Computed values

Task: estimate the r2SCAN result for N at the Σ7 (321)[-111] symmetric tilt grain boundary in bcc Mo (interstitial, 5.38 solute atoms per nm²) (remark: the solute changed the boundary's structure).
Answer: nearest-neighbor N-Mo distance (shortest) 2.08 angstrom, Bader partial charge on the N solute -1.52 e and Δδn (normal expansion, relative to clean GB) 0.25 angstrom